Calculated properties

Ba substituting for Si (BaSi) in 4H-silicon carbide (P6_3mc, #186) (on the 2a site with 4 C neighbours at a mean 1.88 Å) was studied in DD-RSH-CAM, where its distance from the Ba atom to its nearest neighbour, C (charge +2) equals 2.39 Å, its displacement of the Ba atom from the lattice site (charge +2) equals 0.01 Å, its distance from the Ba atom to its nearest neighbour, C (charge +1) equals 2.39 Å, its displacement of the Ba atom from the lattice site (charge +1) equals 0.11 Å, its distance from the Ba atom to its nearest neighbour, C (charge 0) equals 2.38 Å and its displacement of the Ba atom from the lattice site (charge 0) equals 0.15 Å.
gaseous CBr3I (name: tribromoiodomethane) was studied in ωB97M-V without VV10//ωB97X-D3(BJ), where its dipole moment equals 0.33 D.